DFT results

- InGaAlAs3 in C2, #5, neutral missing Al atom (site 2 of 2), 36-atom supercell, referenced to the pure elements: DFT-r2SCAN formation energy 4.10 eV